crystal & system & method & CN_eff(O) & mean bond length of oxygen atoms [Å] \\
\hline
antipolar orthorhombic (Pbca) ZrO$_{2}$ co-doped with 6.25 cat.% Y and 3.12 cat.% Mo & stress-free, one quasi-random Zr29Y2MoO64 cell & r2SCAN+rVV10 & 3.4 & 2.141 \\
rock salt Zn0.67Mg0.33O with Si on 4.17% of the cation sites and compensating vacancies on 4.17% of the cation sites & stress-free, one quasi-random Zn28Mg16Si2O48 cell & r2SCAN+rVV10 & 5.4 & 2.082 \\